Calculated properties

cubic antiperovskite Ca3BiN, (100) slab, outermost layer half a layer of Ca2N, subsurface CaBi by r²SCAN → outward relaxation of surface N atoms relative to the slab center -0.12 Å
TaW2Mo [Immm, #71], (101) slab, outermost layer half a layer of Mo, subsurface W by r²SCAN → outward relaxation of surface Mo atoms relative to the slab center -0.19 Å
ordered In0.5Ga0.5As [I-42d, #122], (001) slab, outermost layer half a layer of As, subsurface InGa by r²SCAN+rVV10 → outward relaxation of surface As atoms relative to the slab center 0.05 Å
Co4Ga [I4/m, #87], (110) slab, outermost layer half a layer of Ga, subsurface Co by r²SCAN → outward relaxation of surface Ga atoms relative to the slab center -0.12 Å
InAl2N3 [Cmc21], (110) surface, ending in InAlN over N by r²SCAN → outward relaxation of surface In atoms relative to the slab center -0.07 Å, outward relaxation of surface N atoms relative to the slab center -0.02 Å, outward relaxation of surface Al atoms relative to the slab center -0.25 Å
face-centered cubic Sm, (100) slab, outermost layer Sm, subsurface Sm by r²SCAN → outward relaxation of surface Sm atoms relative to the slab center -0.16 Å
Ba3(PO4)2 [R-3m], (01-15) surface, ending in 3 O over O by r²SCAN → outward relaxation of surface O atoms relative to the slab center -0.11 Å
Sc2NiGeSi [C2/m, #12], (001) slab, outermost layer Sc, subsurface Ge by r²SCAN → outward relaxation of surface Sc atoms relative to the slab center -0.06 Å
LuZrSb [I4/mmm], (110) surface, ending in half a plane of Zr over LuSb by r²SCAN → outward relaxation of surface Zr atoms relative to the slab center -0.21 Å
La2AlSb4 [P-4m2], (111) surface, ending in half a plane of Al over La by r²SCAN+rVV10 → outward relaxation of surface Al atoms relative to the slab center -2.80 Å
NiSbF [Pmmn], (010) surface, ending in NiSbF over NiSbF by r²SCAN → outward relaxation of surface Ni atoms relative to the slab center -0.69 Å, outward relaxation of surface Sb atoms relative to the slab center 0.06 Å, outward relaxation of surface F atoms relative to the slab center 0.69 Å
Sr2LaMg9 [R-3m, #166], (01-12) slab, outermost layer 3 Mg, subsurface Sr by r²SCAN → outward relaxation of surface Mg atoms relative to the slab center -0.17 Å